DFT results

Formula & System & Method & Remark & Result \\
\hline
surface step Al(CH3)3Cl* + Rh(PF3)2* → Rh(CH3)(PF3)2* + Al(CH3)2Cl* on the Al/Rh-terminated (110) face of RhAl & - & harmonic transition-state theory on RPBE//rev-vdW-DF2 & a pose with a barely broken bond is lower; only an estimate, as no saddle converged; further bonds break past the saddle & log10 of the site-normalized forward rate constant in s⁻¹ at unit coverages, 200 °C -3.0; log10 of the site-normalized forward rate constant in s⁻¹ at unit coverages, 300 °C -0.2; log10 of the site-normalized forward rate constant in s⁻¹ at unit coverages, 400 °C 1.8 \\
decomposition of surface-bound CH3C(CH)CH3 to surface-bound CH3C(C)CH3 and hydrogen adatom on Mo(110) & - & harmonic transition-state theory on r2SCAN+rVV10//rev-vdW-DF2 & the same calculation in rev-vdW-DF2 missed its lab check on barriers & log10(k_1/s⁻¹), forward step, T = 200 °C 9.8; log10(k_1/s⁻¹), forward step, T = 300 °C 10.6; log10(k_1/s⁻¹), forward step, T = 400 °C 11.1; log10 of the reverse rate constant in s⁻¹ at 300 °C, per site at unit coverages 4.8 \\
SiF4(a) → SiF3(a) + F(a) on the Si-terminated (110) face of Mo3Si & - & harmonic transition-state theory on optB88-vdW//rev-vdW-DF2 & the same calculation in rev-vdW-DF2 missed its lab check on barriers & log10(k_1/s⁻¹), forward step, T = 200 °C 4.9; log10(k_1/s⁻¹), forward step, T = 300 °C 6.0; log10(k_1/s⁻¹), forward step, T = 400 °C 6.9; log10 of the reverse rate constant in s⁻¹ at 300 °C, per site at unit coverages 2.4; common logarithm of the reaction probability per molecule striking the surface from the gas at 300 °C -6.5 \\
reaction CO* → C* + O* on Al/Ni-terminated NiAl(110) precovered with 4.3 CO per nm² & lateral cell area: 0.94 nm² & harmonic transition-state theory on RPBE//rev-vdW-DF2 & - & log10(k_1/s⁻¹), forward step, T = 200 °C -9.9; log10(k_1/s⁻¹), forward step, T = 300 °C -6.1; log10(k_1/s⁻¹), forward step, T = 400 °C -3.5; log10 of the reverse rate constant in s⁻¹ at 300 °C, per site at unit coverages -3.7; log10 of the reactive sticking probability at 300 °C, assuming no blocking by the layer -15.2 \\
reaction Rh(Me-amd)(CO)2* → Rh(CH3NC(CH3)NCH2)(CO)2* + H* on Rh(111) & Me-amd: N,N'-dimethylacetamidinate & harmonic transition-state theory on optB88-vdW//rev-vdW-DF2 & the same calculation in rev-vdW-DF2 missed its lab check on barriers & log10(k_1/s⁻¹), forward step, T = 200 °C 7.8; log10(k_1/s⁻¹), forward step, T = 300 °C 8.9; log10(k_1/s⁻¹), forward step, T = 400 °C 9.7; common logarithm of the reaction probability per molecule striking the surface from the gas at 300 °C 0.0 \\
RuH(PF3)(a) → Ru(PF3)(a) + H(a) on the Al-terminated (100) face of RuAl & - & harmonic transition-state theory on RPBE//rev-vdW-DF2 & - & log10(k_1/s⁻¹), forward step, T = 200 °C 4.8; log10(k_1/s⁻¹), forward step, T = 300 °C 6.2; log10(k_1/s⁻¹), forward step, T = 400 °C 7.1; log10 of the reverse rate constant in s⁻¹ at 300 °C, per site at unit coverages 9.2 \\
Ti(C2H4)(CH3)Cl2* → Ti(CH3)Cl2* + C2H4* step on the Al-terminated (110) facet of γ-TiAl & - & harmonic transition-state theory on optB88-vdW//rev-vdW-DF2 & the same calculation in rev-vdW-DF2 missed its lab check on barriers & log10(k_1/s⁻¹), forward step, T = 200 °C 6.9; log10(k_1/s⁻¹), forward step, T = 300 °C 8.0; log10(k_1/s⁻¹), forward step, T = 400 °C 8.8; log10 of the reverse rate constant in s⁻¹ at 300 °C, per site at unit coverages 12.7 \\
SiH2Br* → SiH2* + Br* on the Mo/Si-terminated (110) surface of tetragonal MoSi2 & - & harmonic transition-state theory on RPBE//rev-vdW-DF2 & - & log10(k_1/s⁻¹), forward step, T = 200 °C 11.1; log10(k_1/s⁻¹), forward step, T = 300 °C 11.4; log10(k_1/s⁻¹), forward step, T = 400 °C 11.6; log10 of the reverse rate constant in s⁻¹ at 300 °C, per site at unit coverages 7.3 \\
(CH3)2NNH2* → CH3N(CH3)NH* + H* on N/Ti-terminated TiN(100) & - & harmonic transition-state theory on optB88-vdW//rev-vdW-DF2 & the same calculation in rev-vdW-DF2 missed its lab check on barriers & log10(k_1/s⁻¹), forward step, T = 200 °C 6.2; log10(k_1/s⁻¹), forward step, T = 300 °C 7.3; log10(k_1/s⁻¹), forward step, T = 400 °C 8.0; log10 of the reverse rate constant in s⁻¹ at 300 °C, per site at unit coverages 6.8; common logarithm of the reaction probability per molecule striking the surface from the gas at 300 °C -0.4 \\
decomposition of surface-bound CH3CH2CH2CH2 to surface-bound CH3CH2CH2CH and hydrogen adatom on Ir(111) & - & harmonic transition-state theory on optB88-vdW//rev-vdW-DF2 & the same calculation in rev-vdW-DF2 missed its lab check on barriers & log10(k_1/s⁻¹), forward step, T = 200 °C 9.1; log10(k_1/s⁻¹), forward step, T = 300 °C 9.8; log10(k_1/s⁻¹), forward step, T = 400 °C 10.3; log10 of the reverse rate constant in s⁻¹ at 300 °C, per site at unit coverages 8.2 \\
H2* → 2 H* on EtCp-precovered Ru(0001) (1.3 EtCp/nm²) & lateral cell area: 1.59 nm² & harmonic transition-state theory on RPBE//rev-vdW-DF2 & an adsorbed state may be short-lived & log10(k_1/s⁻¹), forward step, T = 200 °C 11.5; log10(k_1/s⁻¹), forward step, T = 300 °C 11.9; log10(k_1/s⁻¹), forward step, T = 400 °C 12.1 \\
the reaction NiCp(NO)* → Ni(cyclo[CCHCHCHCH])(NO)* + H* on Si-terminated NiSi2(111) & - & harmonic transition-state theory on r2SCAN+rVV10//rev-vdW-DF2 & the same calculation in rev-vdW-DF2 missed its lab check on barriers; the barrier may be too low, as DFT didn't follow the whole path & log10(k_1/s⁻¹), forward step, T = 200 °C -0.4; log10(k_1/s⁻¹), forward step, T = 300 °C 1.9; log10(k_1/s⁻¹), forward step, T = 400 °C 3.5; log10 of the reverse rate constant in s⁻¹ at 300 °C, per site at unit coverages -1.6; common logarithm of the reaction probability per molecule striking the surface from the gas at 300 °C -0.2 \\
the reaction CH3CH(CH)NCHCNC(CH2)CH2* → CH3CH(C)NCHCNC(CH2)CH2* + H* on Ni(111) & - & harmonic transition-state theory on r2SCAN+rVV10//rev-vdW-DF2 & the same calculation in rev-vdW-DF2 missed its lab check on barriers; its magnetic state may differ from rev-vdW-DF2's & log10(k_1/s⁻¹), forward step, T = 200 °C 6.0; log10(k_1/s⁻¹), forward step, T = 300 °C 7.2; log10(k_1/s⁻¹), forward step, T = 400 °C 8.1; log10 of the reverse rate constant in s⁻¹ at 300 °C, per site at unit coverages 7.1 \\
decomposition of surface-bound NHNH to surface-bound NHN and hydrogen adatom on W(110) & - & harmonic transition-state theory on r2SCAN+rVV10//rev-vdW-DF2 & the same calculation in rev-vdW-DF2 missed its lab check on barriers & log10(k_1/s⁻¹), forward step, T = 200 °C 2.2; log10(k_1/s⁻¹), forward step, T = 300 °C 4.2; log10(k_1/s⁻¹), forward step, T = 400 °C 5.6; log10 of the reverse rate constant in s⁻¹ at 300 °C, per site at unit coverages -2.4; common logarithm of the reaction probability per molecule striking the surface from the gas at 300 °C 0.0 \\
decomposition of surface-bound CH3C(CH)N to surface-bound CH3C(C)N and hydrogen adatom on Co(0001) & - & harmonic transition-state theory on rev-vdW-DF2 & this method missed its lab check on barriers & log10(k_1/s⁻¹), forward step, T = 200 °C 7.5; log10(k_1/s⁻¹), forward step, T = 300 °C 8.5; log10(k_1/s⁻¹), forward step, T = 400 °C 9.2; log10 of the reverse rate constant in s⁻¹ at 300 °C, per site at unit coverages 8.3 \\
Al(CH3)3F(a) → Al(CH3)3(a) + F(a) on the Al-terminated (110) face of Al3Ta & - & harmonic transition-state theory on RPBE//rev-vdW-DF2 & only an estimate, as no saddle converged & log10(k_1/s⁻¹), forward step, T = 200 °C 6.1; log10(k_1/s⁻¹), forward step, T = 300 °C 7.3; log10(k_1/s⁻¹), forward step, T = 400 °C 8.1; log10 of the reverse rate constant in s⁻¹ at 300 °C, per site at unit coverages 10.6 \\
conversion of adsorbed NH2 and adsorbed oxygen into adsorbed NH and adsorbed OH on Pt(111) & - & harmonic transition-state theory on optB88-vdW//rev-vdW-DF2 & the same calculation in rev-vdW-DF2 missed its lab check on barriers & log10 of the site-normalized forward rate constant in s⁻¹ at unit coverages, 200 °C 3.8; log10 of the site-normalized forward rate constant in s⁻¹ at unit coverages, 300 °C 5.5; log10 of the site-normalized forward rate constant in s⁻¹ at unit coverages, 400 °C 6.6; log10 of the reverse rate constant in s⁻¹ at 300 °C, per site at unit coverages 4.5 \\
decomposition of surface-bound Si2H6 to surface-bound SiH3SiH2 and hydrogen adatom on Cu(111) & - & harmonic transition-state theory on optB88-vdW//rev-vdW-DF2 & the same calculation in rev-vdW-DF2 missed its lab check on barriers; an adsorbate has partly split; it probably has a faster way to split & log10(k_1/s⁻¹), forward step, T = 200 °C 12.1; log10(k_1/s⁻¹), forward step, T = 300 °C 12.4; log10(k_1/s⁻¹), forward step, T = 400 °C 12.6 \\
elementary step SiH3Cl* → SiH3* + Cl* on the Si-terminated (210) surface of TiSi (cell with b < c < a) & - & harmonic transition-state theory on RPBE//rev-vdW-DF2 & - & log10(k_1/s⁻¹), forward step, T = 200 °C 12.1; log10(k_1/s⁻¹), forward step, T = 300 °C 12.2; log10(k_1/s⁻¹), forward step, T = 400 °C 12.3; log10 of the reverse rate constant in s⁻¹ at 300 °C, per site at unit coverages 9.1; common logarithm of the reaction probability per molecule striking the surface from the gas at 300 °C -0.7 \\
CH2NCH* dissociation into CH2* and HCN* on the Hf/N-terminated HfN(100) surface & - & harmonic transition-state theory on RPBE//rev-vdW-DF2 & the program warned about an electronic state & log10(k_1/s⁻¹), forward step, T = 200 °C 5.1; log10(k_1/s⁻¹), forward step, T = 300 °C 6.6; log10(k_1/s⁻¹), forward step, T = 400 °C 7.6; log10 of the reverse rate constant in s⁻¹ at 300 °C, per site at unit coverages 3.7 \\
the reaction CHNH2* → CNH2* + H* on N-terminated ε-TaN(10-11) & - & harmonic transition-state theory on rev-vdW-DF2 & this method missed its lab check on barriers & log10(k_1/s⁻¹), forward step, T = 200 °C 4.2; log10(k_1/s⁻¹), forward step, T = 300 °C 5.7; log10(k_1/s⁻¹), forward step, T = 400 °C 6.8; log10 of the reverse rate constant in s⁻¹ at 300 °C, per site at unit coverages 2.2 \\
reaction Pt(cyclo[C(CH2)CHCHCHCH])* → Pt* + cyclo[C(CH2)CHCHCHCH]* on Si-terminated PtSi(011) (axes b < a < c) & - & harmonic transition-state theory on optB88-vdW//rev-vdW-DF2 & the same calculation in rev-vdW-DF2 missed its lab check on barriers; the saddle has no imaginary mode on a rigid slab & log10(k_1/s⁻¹), forward step, T = 200 °C 7.3; log10(k_1/s⁻¹), forward step, T = 300 °C 8.2; log10(k_1/s⁻¹), forward step, T = 400 °C 8.9; log10 of the reverse rate constant in s⁻¹ at 300 °C, per site at unit coverages 12.3 \\
reaction CHC* → CH* + C* on Al/Sc-terminated Al3Sc(111) precovered with 13.8 Al per nm² & lateral cell area: 1.16 nm² & harmonic transition-state theory on optB88-vdW//rev-vdW-DF2 & the same calculation in rev-vdW-DF2 missed its lab check on clean surfaces' barriers; the barrier may be too high, as the path starts above the reactants' lowest state & log10(k_1/s⁻¹), forward step, T = 200 °C 4.2; log10(k_1/s⁻¹), forward step, T = 300 °C 5.8; log10(k_1/s⁻¹), forward step, T = 400 °C 7.0; log10 of the reverse rate constant in s⁻¹ at 300 °C, per site at unit coverages -3.7 \\
reaction CoCp(CO)2* + H* → Co(CO)2* + CpH* on Al/Co-terminated CoAl(110) & - & harmonic transition-state theory on r2SCAN+rVV10//rev-vdW-DF2 & the same calculation in rev-vdW-DF2 missed its lab check on barriers; the program warned about an electronic state; the energy of spin polarization is rev-vdW-DF2's; only an estimate, as no saddle converged; the slab's lower magnetic state isn't used & log10 of the site-normalized forward rate constant in s⁻¹ at unit coverages, 200 °C -1.7; log10 of the site-normalized forward rate constant in s⁻¹ at unit coverages, 300 °C 1.2; log10 of the site-normalized forward rate constant in s⁻¹ at unit coverages, 400 °C 3.3 \\
the reaction Cu(dmap)2* → Cu(CH3N(CH3)CH2CH(CH2)O)(dmap)* + H* on Al-terminated θ-CuAl2(001) precovered with 1.1 dmap per nm² & 1.83 nm² cell, dmap: 1-dimethylamino-2-propoxide & harmonic transition-state theory on rev-vdW-DF2 & this method missed its lab check on clean surfaces' barriers; the surface itself rearranges; may be too fast, as any rise to the separated fragments isn't counted & log10(k_1/s⁻¹), forward step, T = 200 °C -3.8; log10(k_1/s⁻¹), forward step, T = 300 °C -0.9; log10(k_1/s⁻¹), forward step, T = 400 °C 1.1; log10 of the reactive sticking probability at 300 °C, assuming no blocking by the layer 0.0 \\